Calculated properties

formula  symmetry  case  theory  remark  result
tetragonal InSn3  I4/mmm  -  r2SCAN  doubtful  density of states within about 0.4 eV of the Fermi level 0.479 states/eV per atom
monoclinic Mn2Co8Al3In3  Pm  -  r2SCAN  -  density of states within about 0.4 eV of the Fermi level 0.758 states/eV per atom; spin polarisation near the Fermi level -20.62 %; largest spin moment on one atom 3.451 μB; energy of mixing from MnCo4In3 and MnCo4Al3 in the R-3m structure 49.94 meV/atom
tetragonal Sr2Pd3CuZn4  P-4m2  -  vdW-DF-cx  -  density of states within about 0.4 eV of the Fermi level 0.365 states/eV per atom
orthorhombic W3Mo3Al2  Pmm2  -  r2SCAN  -  density of states within about 0.4 eV of the Fermi level 0.399 states/eV per atom; shear modulus (Hill average) 141.8 GPa; Young's modulus (Hill average) 358.3 GPa; Poisson's ratio (Hill average) 0.264; longitudinal speed of sound in a polycrystal 6.024 km/s; transverse speed of sound in a polycrystal 3.414 km/s
SrMgGa  Pnma  -  LDA  -  density of states within about 0.4 eV of the Fermi level 0.715 states/eV per atom
Ca3Ir2Ga  R-3c  neutral Ir interstitial, 24-atom cell  r2SCAN+SOC  -  density of states within about 0.4 eV of the Fermi level 0.480 states/eV per atom
tetragonal Mg3WPt12  P4/mmm  Ca incorporated on the Mg sublattice (site 1 of 2), 1 in every 6 substituted  WC  -  density of states within about 0.4 eV of the Fermi level 0.685 states/eV per atom
cubic silver orthoarsenate (Ag3AsO4)  P-43n  Cu incorporated on the As sublattice, 1 in every 4 substituted  optB88-vdW  -  density of states within about 0.4 eV of the Fermi level 0.606 states/eV per atom; net spin moment of the cell 0.004 μB; largest spin moment on one atom 0.000 μB
tetragonal PtPdAgAl  P4mm  Cd incorporated on the Al sublattice, 1 in every 8 substituted  HISS  -  density of states within about 0.4 eV of the Fermi level 0.210 states/eV per atom
tetragonal SrMg5  P4/mmm  neutral Sr vacancy, periodic cell with 54 atoms  HSE06  -  density of states within about 0.4 eV of the Fermi level 0.430 states/eV per atom
hexagonal TaWSSe3  P-6m2  neutral Se vacancy (site 3 of 3), periodic cell with 36 atoms  OFR2  -  density of states within about 0.4 eV of the Fermi level 0.432 states/eV per atom
A15 Cr3Ir  -  Li incorporated on the Ir sublattice, 1 in every 8 substituted  PBEsol  -  density of states within about 0.4 eV of the Fermi level 1.230 states/eV per atom
monoclinic Pt3Ni5Ge5Si3  Cm  -  HSE06  -  density of states within about 0.4 eV of the Fermi level 0.244 states/eV per atom
YCuAl2  C2/m  La substituting for Y (20-fold site), 1 in 9  r2SCAN+SOC  -  density of states within about 0.4 eV of the Fermi level 0.495 states/eV per atom
Fe6GeSi  P4/mmm  neutral C interstitial, 32-atom cell  LDA  -  density of states within about 0.4 eV of the Fermi level 1.282 states/eV per atom; spin polarisation near the Fermi level -44.03 %; net spin moment of the cell 36.34 μB; largest spin moment on one atom 1.942 μB
hexagonal YbFe2  P6_3/mmc  -  optPBE-vdW  4f moments left out  density of states within about 0.4 eV of the Fermi level 1.248 states/eV per atom; spin polarisation near the Fermi level -25.74 %; largest spin moment on one atom 1.621 μB
Heusler MnCo2Ge  -  Al incorporated on the Mn sublattice, doped with 12.5% aluminum  PBEsol  -  density of states within about 0.4 eV of the Fermi level 0.401 states/eV per atom; spin polarisation near the Fermi level 58.24 %; net spin moment of the cell 36 μB; largest spin moment on one atom 3.009 μB
Sc2MgGa  Fm-3m  -  PBEsol  -  density of states within about 0.4 eV of the Fermi level 0.692 states/eV per atom
orthorhombic Sr2Ir4InGe3  C222  As incorporated on the Ge sublattice (4-fold site), 1 in every 9 substituted  r2SCAN  -  density of states within about 0.4 eV of the Fermi level 0.433 states/eV per atom
trigonal SrLaCu2As2  P-3m1  Ta incorporated on the Sr sublattice, 1 in every 4 substituted  PBEsol  -  density of states within about 0.4 eV of the Fermi level 0.502 states/eV per atom
BaPd4BiP2  P4/mmm  neutral Pd vacancy, 32-atom cell  rMS-RPBEl  -  density of states within about 0.4 eV of the Fermi level 0.542 states/eV per atom
rhombohedral Rh3Te8  R-3  I incorporated on the Te sublattice (4-fold site), 1 in every 24 substituted  HSE06  -  density of states within about 0.4 eV of the Fermi level 0.215 states/eV per atom
orthorhombic TaMoW2B2  Cmmm  -  PBEsol  -  density of states within about 0.4 eV of the Fermi level 0.439 states/eV per atom; energy of mixing from TaWB and MoWB in the P4/mbm structure -6.504 meV/atom
tetragonal ZrPdIn5  P4/mmm  Pt incorporated on the Pd sublattice, 1 in every 4 substituted  r2SCAN  -  density of states within about 0.4 eV of the Fermi level 0.444 states/eV per atom
MgZr3N  Pm-3m  neutral N vacancy, 35-atom cell  PBEsol  -  density of states within about 0.4 eV of the Fermi level 0.662 states/eV per atom
tetragonal Sc3RuAl2  P4/mmm  -  optB86b-vdW  -  density of states within about 0.4 eV of the Fermi level 0.409 states/eV per atom
In3N2P  P3m1  neutral N vacancy (site 2 of 4), 36-atom cell  r2SCAN  -  density of states within about 0.4 eV of the Fermi level 0.132 states/eV per atom
hexagonal Ir3Zn  P-6m2  neutral Zn vacancy, periodic cell with 36 atoms  PBEsol  -  density of states within about 0.4 eV of the Fermi level 1.007 states/eV per atom
rhombohedral Hf4Ti3CN6  R3m  S incorporated on the N sublattice (site 2 of 6), doped with 5.56% sulfur  PBEsol  -  density of states within about 0.4 eV of the Fermi level 0.347 states/eV per atom
tetragonal WPt3  I4/mmm  -  LDA (VWN)  -  density of states within about 0.4 eV of the Fermi level 0.678 states/eV per atom
rhombohedral Sc8CS4  R-3m  neutral S vacancy (site 2 of 2), periodic cell with 26 atoms  r2SCAN  -  density of states within about 0.4 eV of the Fermi level 0.654 states/eV per atom
rhombohedral BaNiCu2  R-3m  Zn incorporated on the Cu sublattice, 1 in every 16 substituted  PBEsol  -  density of states within about 0.4 eV of the Fermi level 0.629 states/eV per atom